First-principles data

Within r2SCAN, Pd<sub>5</sub>Ga<sub>3</sub> (Cmmm) is found to have a mean Bader effective charge Q<sub>B</sub> of Pd of -0.38 e and a mean Bader effective charge Q<sub>B</sub> of Ga of 0.63 e.
Within r2SCAN+rVV10, Ba<sub>3</sub>Mg<sub>2</sub>Sb<sub>4</sub> (C2/m) is found to have a mean Bader effective charge Q<sub>B</sub> of Ba of 1.31 e, a mean Bader effective charge Q<sub>B</sub> of Mg of 1.51 e and a mean Bader effective charge Q<sub>B</sub> of Sb of -1.74 e.
Rh4Pt4In (I4/mmm) was studied in r2SCAN, where its mean Bader effective charge Q<sub>B</sub> of Rh equals 0.03 e, its mean Bader effective charge Q<sub>B</sub> of Pt equals -0.28 e and its mean Bader effective charge Q<sub>B</sub> of In equals 1.00 e.
Within r2SCAN+rVV10, CsYP2Se7 (C2) is found to have a mean Bader effective charge Q<sub>B</sub> of Cs of 0.84 e, a mean Bader effective charge Q<sub>B</sub> of Y of 1.95 e, a mean Bader effective charge Q<sub>B</sub> of P of 0.53 e and a mean Bader effective charge Q<sub>B</sub> of Se of -0.55 e.
Ti<sub>2</sub>FeNi (P4/mmm) was studied in r2SCAN, where its mean Bader effective charge Q<sub>B</sub> of Ti equals 1.28 e, its mean Bader effective charge Q<sub>B</sub> of Fe equals -1.19 e and its mean Bader effective charge Q<sub>B</sub> of Ni equals -1.37 e.
Within r2SCAN, Mg<sub>2</sub>AsPO<sub>7</sub> (Cm) is found to have a mean Bader effective charge Q<sub>B</sub> of Mg of 1.78 e, a mean Bader effective charge Q<sub>B</sub> of As of 2.94 e, a mean Bader effective charge Q<sub>B</sub> of P of 3.90 e and a mean Bader effective charge Q<sub>B</sub> of O of -1.49 e.
Within r2SCAN, Y<sub>3</sub>MgFe<sub>8</sub> (R3m) is found to have a mean Bader effective charge Q<sub>B</sub> of Y of 1.42 e, a mean Bader effective charge Q<sub>B</sub> of Mg of 1.49 e and a mean Bader effective charge Q<sub>B</sub> of Fe of -0.72 e.
Within r2SCAN+rVV10, Sr2AgSb (Amm2) is found to have a mean Bader effective charge Q<sub>B</sub> of Sr of 1.36 e, a mean Bader effective charge Q<sub>B</sub> of Ag of -1.10 e and a mean Bader effective charge Q<sub>B</sub> of Sb of -1.62 e.
Within r2SCAN+U, Ca<sub>5</sub>Y<sub>7</sub>Al<sub>16</sub>Cr<sub>2</sub>Si<sub>2</sub>O<sub>48</sub> (P1) is found to have a mean Bader effective charge Q<sub>B</sub> of Ca of 1.60 e, a mean Bader effective charge Q<sub>B</sub> of Y of 2.26 e, a mean Bader effective charge Q<sub>B</sub> of Al of 2.57 e, a mean Bader effective charge Q<sub>B</sub> of Cr of 2.19 e, a mean Bader effective charge Q<sub>B</sub> of Si of 3.30 e and a mean Bader effective charge Q<sub>B</sub> of O of -1.58 e.
Within r2SCAN, Ca2ZnIn (P4/mmm) is found to have a mean Bader effective charge Q<sub>B</sub> of Ca of 1.30 e, a mean Bader effective charge Q<sub>B</sub> of Zn of -1.27 e and a mean Bader effective charge Q<sub>B</sub> of In of -1.33 e.
Within r2SCAN, SrCuN (Pnma) is found to have a mean Bader effective charge Q<sub>B</sub> of Sr of 1.43 e, a mean Bader effective charge Q<sub>B</sub> of Cu of 0.18 e and a mean Bader effective charge Q<sub>B</sub> of N of -1.62 e.
Within r2SCAN, Ba<sub>2</sub>RhZn (P2<sub>1</sub>/m) is found to have a mean Bader effective charge Q<sub>B</sub> of Ba of 1.04 e, a mean Bader effective charge Q<sub>B</sub> of Rh of -1.53 e and a mean Bader effective charge Q<sub>B</sub> of Zn of -0.55 e.
Within r2SCAN, Nb<sub>5</sub>S<sub>2</sub> (C2/c) is found to have a mean Bader effective charge Q<sub>B</sub> of Nb of 0.64 e and a mean Bader effective charge Q<sub>B</sub> of S of -1.59 e.
Y<sub>5</sub>BTe<sub>4</sub> (I4) was studied in r2SCAN+rVV10, where its mean Bader effective charge Q<sub>B</sub> of Y equals 1.67 e, its mean Bader effective charge Q<sub>B</sub> of B equals -2.47 e and its mean Bader effective charge Q<sub>B</sub> of Te equals -1.47 e.
Sr<sub>2</sub>Pd<sub>2</sub>Pt (Immm) was studied in r2SCAN, where its mean Bader effective charge Q<sub>B</sub> of Sr equals 1.35 e, its mean Bader effective charge Q<sub>B</sub> of Pd equals -0.79 e and its mean Bader effective charge Q<sub>B</sub> of Pt equals -1.11 e.
LaNiZr<sub>2</sub>N<sub>4</sub> (Cmcm) was studied in r2SCAN, where its mean Bader effective charge Q<sub>B</sub> of La equals 1.82 e, its mean Bader effective charge Q<sub>B</sub> of Ni equals 0.51 e, its mean Bader effective charge Q<sub>B</sub> of Zr equals 2.26 e and its mean Bader effective charge Q<sub>B</sub> of N equals -1.71 e.